## Ge1 P4 V1 Zn2 (No. 82)
DFT (r2SCAN) results
volume: 20.0 Å³/atom